DFT results

Q: What does r²SCAN+rVV10 with HSE06 band edges give for Ni on Cu's site in YCuTe2 (space group P3m1) (remark: further charges may be stable)?
A: The zero phonon line (electron capture at charge 0) is 0.72 eV, the relaxation energy (electron capture at charge 0) is 0.17 eV, the mean phonon energy (electron capture at charge 0) is 16 meV, the lower bound on the Huang Rhys factor (electron capture at charge 0) is 10.9, the classical barrier to nonradiative capture (electron capture at charge 0) is 0.44 eV and the emission peak if radiative (electron capture at charge 0) is 0.55 eV.